DFT results

compound, symmetry, functional, cell volume per atom [Å3/atom]
Hf1 Mg1 Pd2, Fm-3m, r2SCAN, 17.0